Within a photodiode's simulation (drift-diffusion, with HSE06's gap and AMSET on r2SCAN's bands), K2ZnO2 (space group Ibam) (wavelength: 320, thickness: 2000, diameter: 50, bias: 3, gap: HSE06, bands: semilocal) is found to have a quantum efficiency η at λ = 320 nm of 94 %.